Calculated properties

Formula  Space group  Functional  Density of states at the Fermi level [per eV per atom]
BaSnSb  P-6m2, #187  r²SCAN+rVV10  0.45